First-principles data

r2SCAN gives Ba2SrTeS2 [Cm] a reciprocal of the direction-averaged inverse hole effective mass of 0.547 m₀ and an energy relative to the composition-weighted average of Ba2SrS3 and Ba2SrTe3 in their P-3m1 forms of 53.88 meV atom⁻¹.
r2SCAN+rVV10 predicts that CrAlS3 [Cmc21] (remark: doubtful) has a reciprocal of the direction-averaged inverse hole effective mass of 5.086 m₀.
r2SCAN gives Li2BeSiSe4 [I-4] a reciprocal of the direction-averaged inverse hole effective mass of 0.497 m₀.
AM05 predicts that BaBSe3 [P1] has a reciprocal of the direction-averaged inverse hole effective mass of 2.121 m₀.
HSE06 gives half-Heusler NaCdAs (remark: doubtful: the gap is so narrow that the bands may be inverted) a reciprocal of the direction-averaged inverse hole effective mass of 0.055 m₀.
r2SCAN predicts that CsLaSe2 [P-3m1] has a reciprocal of the direction-averaged inverse hole effective mass of 0.712 m₀.
MS-PBEl predicts that GaBrI2 [P-1] (remark: doubtful) has a reciprocal of the direction-averaged inverse hole effective mass of 2.291 m₀.
LDA gives Al2SeS [P2/m] a reciprocal of the direction-averaged inverse hole effective mass of 0.900 m₀.